intermetallic V<sub>2</sub>Ni<sub>8</sub>Rh (C2/m, #12)
functional: DFT (r2SCAN)
site moments (V): -0.24 μB
site moments (Rh): 0.23 μB

Tl<sub>2</sub>Cu<sub>3</sub>NpF<sub>12</sub> (thallium copper neptunium fluoride) (R-3m, #166)
functional: r2SCAN+U+rVV10
site moments (Np): 2.57 μB

intermetallic Ca<sub>3</sub>ScMg<sub>4</sub> (P4/mmm, #123)
functional: DFT (r2SCAN)
site moments (Sc): 0.18 μB

NaPuWO4(SeO4) (I-4)
functional: r2SCAN+U
site moments (Pu): 4.47 μB

LaAlNpO<sub>6</sub> (lanthanum aluminum neptunium oxide) (P-31c, #163)
functional: DFT (r2SCAN)
site moments (Np): 1.02 μB
site moments (O): -0.04 μB

Ba4Pd3NbO12 (R-3m)
functional: DFT (r2SCAN)
site moments (Nb): 0.04 μB

CsPbCo<sub>2</sub>Br<sub>8</sub> (cesium lead cobalt bromide) (R-3, #148)
functional: r2SCAN+U+rVV10
site moments (Pb): -0.08 μB
site moments (Co): 2.55 μB

CoTi<sub>2</sub>O<sub>2</sub>(PO<sub>4</sub>)<sub>2</sub> (P2<sub>1</sub>/c, #14)
functional: r2SCAN+U
site moments (Co): 2.63 μB

Na3Np2VN6 (C2/m)
functional: DFT (r2SCAN)
site moments (Np): 1.46 μB
site moments (V): 1.18 μB

RbCaPu<sub>2</sub>Cl<sub>8</sub> (rubidium calcium plutonium chloride) (P2/m, #10)
functional: r2SCAN+rVV10
site moments (Pu): 5.11 μB

Ag<sub>2</sub>FeCrO<sub>4</sub> (silver iron chromium oxide) (P-3m1, #164)
functional: r2SCAN+U
site moments (Cr): 2.48 μB

intermetallic Ti<sub>3</sub>Co<sub>2</sub>Ni (P-3m1, #164)
functional: DFT (r2SCAN)
site moments (Ni): -0.58 μB

Mg2MnO4 (P4122)
functional: r2SCAN+U
site moments (Mn): 2.62 μB

KCaUBr6 (P-31c)
functional: r2SCAN+U
site moments (U): 2.79 μB

Na<sub>3</sub>CeBr<sub>6</sub> (sodium cerium bromide) (R3, #146)
functional: r2SCAN+U
site moments (Ce): 1.01 μB

BaScCr2O8 (P-3m1)
functional: r2SCAN+U
site moments (Cr): 0.43 μB

Ba5In2 (Ibam)
functional: DFT (r2SCAN)
site moments (In): -0.11 μB

Ag<sub>5</sub>MnCl<sub>8</sub> (silver manganese chloride) (I-4, #82)
functional: r2SCAN+U+rVV10
site moments (Mn): 4.45 μB

MgAm<sub>2</sub>(BO<sub>3</sub>)<sub>2</sub> (C2/m, #12)
functional: DFT (r2SCAN)
site moments (Am): 6.33 μB

Li<sub>2</sub>ZnRhF<sub>8</sub> (lithium zinc rhodium fluoride) (Cmmm, #65)
functional: DFT (r2SCAN)
site moments (Rh): 0.56 μB

CaPu<sub>2</sub>Br<sub>6</sub> (calcium plutonium bromide) (C2/m, #12)
functional: r2SCAN+rVV10
site moments (Pu): 5.48 μB

Rb<sub>2</sub>Ce<sub>2</sub>MnSe<sub>6</sub> (rubidium cerium manganese selenide) (C2/m, #12)
functional: r2SCAN+rVV10
site moments (Ce): 0.18 μB
site moments (Mn): 4.40 μB

Co2Pt (I4/mmm)
functional: DFT (r2SCAN)
site moments (Co): 2.06 μB
site moments (Pt): 0.33 μB

TaV<sub>2</sub>S<sub>6</sub> (tantalum vanadium sulfide) (P-1, #2)
functional: r2SCAN+rVV10
site moments (Ta): 0.03 μB